Computed values

DFT (PBE) gives GeSi5 (space group Imm2, #44) (remark: doubtful: it includes the strain energy of another functional's geometry) a ΔH_f of 0.01 eV per atom.
DFT-LDA predicts that the (100) surface of ZnSiO3 (space group C2/m) (17.6 Å film) has an ionization energy of 6.80 eV.
DFT (PBEsol) predicts that a neutral cesium antisite on the potassium site (Cs_{K}) in CsKH2F4 (space group I422, #97) (in-plane strain: -1.5% biaxial, plane: (001), cell size: 32 atoms, μ_i = μ_i(pure element)) has an energy of formation of -0.21 eV.
DFT (PBE) gives a (010) slab of ordered Sc0.5In0.5N (space group Pmmn, #59) (4.6 Å thick layer) an ionization energy of 4.13 eV.
DFT (PBE) predicts that nitrogen on the oxygen site (N_{O}) (next to 1 Hf and 1 Zr) in ordered Hf0.25Zr0.75O2 (space group I-42m, #121) (substituted fraction x = 1/16) has a calculated largest E_g near the Fermi energy of 2.745 eV and a calculated energy gap between occupied and unoccupied states of 0.308 eV.
PBE+D3(BJ) predicts that Cl substituting for Se (site 5 of 7) in Sn4SSe7 (space group P3m1) (1 in 21) has a length of lattice vector a of 3.828 Å, a cell parameter along the c axis of 23.92 Å, an avg. dopant–NN distance (3 neighbors) of 2.808 Å and a change in cell volume per atom of 0.518 %.
DFT-LDA gives GeSc2S4 (space group I-4m2, #119) a ΔH_f of -1.53 eV per atom.
DFT-LDA predicts that a (0001) slab of hexagonal close-packed Ni (4.0 Å thick layer) has a specific surface energy of 2.39 J m-2. Experiment gives Ni (Fm-3m) a mean surface energy of 2.3 J/m².
PBEsol+D3(BJ) predicts that a 2D form of Sb2TeS2 has an electron affinity (EA) of 4.43 eV.
PBE+D3(BJ) predicts that Fe substituting for W in WVS4 (space group P-6m2) (1 in 4) has an electronic DOS in a window of about ±0.4 eV centered on the Fermi energy of 0.454 states/eV per atom, a spin polarization near E_F of 10.53 %, a net spin magnetic moment per cell of 3.874 Bohr magnetons and a maximum spin magnetic moment on a single atom of 1.315 Bohr magnetons.
DFT (PBEsol) gives PbCdTe2 (space group R-3m, #166) an electronic DOS in a window of about ±0.2 eV centered on the Fermi energy of 0.139 states/eV per atom.
PBE+D3(BJ) gives InOCl (space group Pmmn, #59) an average volume per atom of 19.7 Å³ per atom.